Relaxed structures from a DFT study of a free-standing (100) film of 2 cation layers cut from non-polar orthorhombic (Pbcn) Hf0.5Zr0.5O2; indexed on a 4.9 × 5.7 × 5.2 Å cell, Hf and Zr in alternate planes, bare

They can include metastable forms, forms that only their symmetry keeps from distorting, and reference structures, such as a clean host or a free molecule. Many lattices were held, and may come from another functional. Learned potentials proposed many of the starting structures, and made any amorphous part.

A film (2 Hf, 8 O and 2 Zr atoms), relaxed in r2SCAN+rVV10:
12
Lattice="5.2088 0 0 0 5.6945 0 0 0 18.1" pbc="T T F"
O 0.14 0.262 7.021
O 2.734 5.366 7.034
Zr 3.827 0.946 8.02
Hf 1.219 4.718 8.108
O 2.425 2.84 8.568
O 5.061 2.904 8.57
O 2.411 0.002 9.523
O 5.047 0.047 9.523
Hf 1.221 1.872 9.983
Zr 3.829 3.794 10.072
O 2.715 2.539 11.065
O 0.121 3.088 11.079

A film (2 Hf, 8 O and 2 Zr atoms), relaxed in r2SCAN+rVV10:
12
Lattice="5.2088 0 0 0 5.6945 0 0 0 18.5" pbc="T T F"
O 4.683 2.271 6.993
O 2.076 5.347 7.409
Hf 0.63 3.615 7.818
Zr 3.385 0.917 8.1
O 4.731 5.116 8.568
O 2.3 2.744 8.689
O 5.111 2.683 9.533
O 2.873 0.611 10.171
Zr 4.281 4.406 10.533
Hf 1.711 2.315 10.551
O 0.732 4.166 11.385
O 3.141 3.176 11.507
